## IrW, (110) surface slab, thickness ~8 Å, Al replacing the outermost Ir atoms
HSE06 results
vacuum work function: 4.2 eV